{"compound": "Ge₆SiSn", "space_group": "Pm, No. 6", "method": "RPBE", "enthalpy of mixing ΔH_mix from the Pmn21 end members Ge₃Si and Ge₃Sn [meV per atom]": 22.71}